Computed values

| Formula | Space group | System | Method | Remark | Debye temperature from elastic constants [K] |
|---|---|---|---|---|---|
| SnPbCdZnRb₄ | #8 | - | PET-MAD-S 1.6 (machine-learned potential) | - | 114.4 |
| PbPdSe | #29 | - | MACE-MPA-0 (machine-learned potential) | - | 155.2 |
| ZnCsP | #194 | - | r2SCAN | - | 264.6 |
| Mo₅Nb | #12 | - | PET-OMat-S (machine-learned potential) | - | 419.4 |
| Ni₄MoV | #59 | superlattice with 2/2 periodicity | PBEsol | - | 499.4 |
| LaAlTeSe | Pm | 1 + 1 superlattice | PET-OMAD-S (machine-learned potential) | - | 229.7 |
| CaCuAuSn2 | P2/m | 1 + 1 superlattice | PBEsol | - | 203.3 |
| ordered ZrTaPt₂Si₀.₅Ge₁.₅ | #6 | superlattice with 1/1 periodicity | PET-OMAD-S (machine-learned potential) | - | 298.4 |
| Cd₂Zn₂Mg₂S₄TeSe | #8 | superlattice with 1/1 periodicity | MACE-MPA-0 (machine-learned potential) | - | 235.4 |
| ordered Zn₀.₅Cd₀.₅S₀.₅Se₀.₂₅Te₀.₂₅ | #5 | superlattice with 1/1 periodicity | SevenNet-0 (machine-learned potential) | - | 196.6 |
| AlHfTi₆ | #187 | superlattice with 1/1 periodicity | PET-OMAD-S (machine-learned potential) | - | 349.1 |
| Ta3Ti3WIr5 | Cmm2 | 1 + 1 superlattice | SevenNet-0 (machine-learned potential) | doubtful: it relaxed to a cell whose proportions differ from the given one's by over 8% | 209.9 |
| ordered IrSi₀.₅Ge₀.₅P | #6 | superlattice with 1/1 periodicity | PBEsol | - | 464.6 |
| ordered InSb₀.₂₅As₀.₅P₀.₂₅ | #6 | superlattice with 2/2 periodicity | PET-OMat-S (machine-learned potential) | - | 226.1 |
| Cs2CAs2 | C2/m | - | PET-OMAD-S (machine-learned potential) | - | 119.0 |
| LuYGe₂ | #51 | superlattice with 1/1 periodicity | PBEsol | - | 325.7 |
| ordered CsTe₀.₅Se₀.₅S₂ | #1 | - | PET-OMAD-S (machine-learned potential) | - | 134.4 |
| ordered Hf₂OsAl₁.₅In₁.₅ | #187 | superlattice with 1/1 periodicity | PBEsol | - | 334.0 |
| Mg2La3Ga | Cmmm | - | SevenNet-l3i5 (machine-learned potential) | - | 147.0 |
| Cu₃CoCd₂Mg₂ | #99 | superlattice with 1/1 periodicity | PET-OMat-S (machine-learned potential) | - | 271.1 |
| Y₄GePTe₂ | #65 | - | PET-MAD-S 1.6 (machine-learned potential) | - | 297.2 |
| TaRuGe | Pnma | - | PET-OMAD-S (machine-learned potential) | - | 346.4 |
| IrNiTa₂P₂ | #31 | superlattice with 2/2 periodicity | MACE-MPA-0 (machine-learned potential) | - | 315.7 |
| SnCaSrBaO | #47 | superlattice with 1/1 periodicity | MACE-MPA-0+D3(BJ) (machine-learned potential) | - | 284.1 |
| Mo₃NbTi₂ | #12 | - | PET-MAD-S 1.6 (machine-learned potential) | - | 347.6 |
| CuFeSr₂O₄ | #38 | superlattice with 1/1 periodicity | MACE-MPA-0 (machine-learned potential) | - | 352.7 |
| Cu6SiGe | Pmm2 | 1 + 1 superlattice | PET-MAD-S 1.6 (machine-learned potential) | - | 375.1 |
| TiTaSi₄ | #22 | superlattice with 1/1 periodicity | PBEsol | - | 600.4 |
| Zr₂CN | #123 | superlattice with 1/1 periodicity | PBEsol | - | 729.4 |
| La₂SeSF₂ | #99 | superlattice with 1/1 periodicity | SevenNet-l3i5 (machine-learned potential) | - | 295.8 |
| Mo2CoNi | Pmm2 | - | PBEsol | - | 450.2 |
| BiYO₃ | #156 | superlattice with 1/1 periodicity | SevenNet-0 (machine-learned potential) | - | 284.2 |